Within GW (G0W0@r²SCAN), ordered Na0.75Li0.25CdAlP2 (space group P1) (start: r²SCAN) is found to have a calculated energy band gap of 2.50 eV.
Within HSE06, CsZr2(AsO4)3 (space group P213) is found to have a calculated energy band gap of 6.45 eV.
Within r2SCAN, Sr3Mg4Be2N6 (space group C2/m) is found to have a calculated energy band gap of 2.16 eV.
MnIn15Te7Se16Br (space group Cm) was studied in HSE06, where its calculated energy band gap equals 2.15 eV.
Within HSE06, AgTa3V2O13 (space group P1) is found to have a calculated energy band gap of 3.67 eV.
Within HSE06, LaCu3Ti4O12 (space group Immm) is found to have a calculated energy band gap of 0.55 eV.
HgZr(BO3)2 (space group R-3) was studied in HSE06, where its calculated energy band gap equals 4.09 eV.
NaCd26Se26I (space group F-43m) was studied in HSEsol, where its calculated energy band gap equals 1.45 eV.
Within HSE06, ZnBe3Te4 (space group I-42m) is found to have a calculated energy band gap of 2.75 eV.
YSnSb4Te4 (space group R-3m) was studied in r2SCAN, where its calculated energy band gap equals 0.00 eV.
Within DD-RSH-CAM with spin-orbit coupling, Lu3AlO6 (space group R-3) is found to have a calculated energy band gap of 7.61 eV.
Within HSE06, In2WO4 (space group P212121) is found to have a calculated energy band gap of 2.70 eV.
LiMg2AlTe4 (space group I-4) was studied in HSE06, where its calculated energy band gap equals 3.01 eV.
TiWN2 (space group R3m) was studied in r2SCAN, where its calculated energy band gap equals 0.00 eV.
Na3Cu3As2S6 (space group I-43m) was studied in HSE06, where its calculated energy band gap equals 2.04 eV.
Within HSE06, LiCaAlP2 (space group P2/m) is found to have a calculated energy band gap of 1.45 eV.